DFT results

At the r2SCAN level, hexagonal TiV6Sn6 (space group #191) shows a ⟨q_Bader⟩(Ti) of 1.21 e, a ⟨q_Bader⟩(V) of 0.56 e and a ⟨q_Bader⟩(Sn) of -0.77 e.
According to r2SCAN, tetragonal Ti2Co2Au (space group #127) has a mean spins by Hirshfeld partitioning (Co) of 0.66 μB.
At the r²SCAN+SOC level, orthorhombic V3Rh2Pt3 (space group #71) shows a rhodium orbital moment m_orb for the [0.23 1 −0.28] spin direction of -0.001 μ_B and a rhodium orbital moment m_orb for the [1 −0.05 0.04] spin direction of 0.003 μ_B.
According to r2SCAN, orthorhombic LaIrSi2 (space group #63) has a modulus of the iridium nuclear quadrupole coupling e²Qq/h of 77.1 MHz and a highest nuclear quadrupole resonance frequency of iridium of 44.0 MHz.
At the r2SCAN level, the 193Ir Mössbauer parameters of tetragonal CoIr2 (space group #139) shows an electric quadrupole splitting at the iridium nucleus of 0.78 mm/s, a V_zz(Ir) of 5.04 ×10²¹ V/m² and a η of the EFG at Ir of 0.00.
According to r2SCAN, the 193Ir Mössbauer parameters of tetragonal NiIr2 (space group #139) has an electric quadrupole splitting at the iridium nucleus of 0.53 mm/s, a V_zz(Ir) of 3.41 ×10²¹ V/m² and a η of the EFG at Ir of 0.00.
At the r²SCAN+rVV10 level, monoclinic Zn2Sn2SbAs3 (space group #5) shows a √⟨u²⟩ per Cartesian component for Zn at 0 K of 0.049 Å, a √⟨u²⟩ per Cartesian component for Sn at 0 K of 0.039 Å, a √⟨u²⟩ per Cartesian component for Sb at 0 K of 0.039 Å and a √⟨u²⟩ per Cartesian component for As at 0 K of 0.042 Å.
According to r²SCAN with HSE06 band edges, an Al substitutional on Zn in minrecordite (CaZn(CO3)2) (in the growth limit that most favours this defect) (remark: further charges may be stable) has a formation energy in the 0 charge state with the Fermi level at the valence band maximum of 1.76 eV.